Computed values

an O vacancy near the interface of SiO2 on Si0.75Ge0.25(001) strained to Si, 0.9 Å into the Si0.75Ge0.25 from interface 1, total charge 0, reaction: Si-Si + H2O → Si-OH + H-Si | DFT (r2SCAN) (remark: one path at one site in one model; the bonds that change differ from those named; the reactants have a lower arrangement; not checked against measurements) | EIS relative to neutral site + H2O(g) -0.10 eV